loss of one H atom from adsorbed CCHOH to the Ru(0001) surface, leaving CCHO* and H* / harmonic transition-state theory on rev-vdW-DF2 (remark: this method missed its lab check on barriers) / log10 of the rate constant of the forward reaction in s⁻¹ at 200 °C 7.5 / log10 of the rate constant of the forward reaction in s⁻¹ at 300 °C 8.6 / log10 of the rate constant of the forward reaction in s⁻¹ at 400 °C 9.3 / log10(k_rev/s⁻¹) at 300 °C, per site at unit coverages 6.3